Simulation summary

With DFT-r2SCAN, we obtain for a neutral vacant terbium site in TbAg2Si2 in I4/mmm, tetragonal (25-atom cell) a density of states within about 0.4 eV of the Fermi energy of 0.691 states/eV per atom, a DOS spin polarization near E$_{F}$ of -63.00 %, a M$_{tot}$ per cell of 24 Bohr magnetons and a highest spin magnetic moment among all atomic sites of 6.015 Bohr magnetons.

With DFT-r2SCAN, we obtain for a Ta-for-Mo substitution in NbMoSi$_{2}$C$_{4}$ in No. 156 (1-in-4 replacement) an energy of substitution of -1.21 eV.

With DFT-r2SCAN, we obtain for an Ag-for-Cu substitution (7-fold site) in SrCu$_{3}$Ge$_{2}$ in No. 194 (1-in-18 replacement) a lattice constant a of 4.141 Å, a cell parameter along the c axis of 14.49 Å, an average of the 7 shortest interatomic distances from the doping site of 2.648 Å and a change in cell volume per atom of 1.265 %.

With HISS, we obtain for the (001) surface of PtPd8Sn2 in Immm (17.8 Å film) a calculated band gap E$_{g}$ of 0.00 eV.